As measured, Y2O3 (Ia-3) has an electron affinity of 1.84 eV. According to PW91, a (0001)-oriented surface of rhombohedral Y₂O₃ (yttrium oxide) (space group R-3c, no. 167) (film thickness 7.6 Å) has an EA of 1.53 eV.